According to r2SCAN with a full core hole, an O atom (neighbours Ga at 1.84 Å (which has 4 O), Zn at 1.98 Å (4 O), Zn at 2.15 Å (4 O), In at 2.20 Å (5 O)) in a-InGaZnO4 cooled at a rate of 270 × 10¹² K/s (defect-free quenched configuration #2, spectral broadening 1 eV, measured ZnO peak used as the energy calibration standard) (remark: such values missed their lab check; a learned potential made the glass) has an O K-edge absorption threshold (taken at a cross-section of 0.25 Mb) of 532.23 eV, a spectral centroid E_c of the oxygen K-edge absorption in the range 528 to 548 eV of 538.78 eV, an energy position of peak 1 of 3 in the O K-edge X-ray absorption near-edge structure of 534.1 eV, an O K-edge absorption peak energy (2nd of 3 peaks) of 538.0 eV and an energy of the 3rd of 3 peaks in the O K-edge XAS spectrum of 543.3 eV.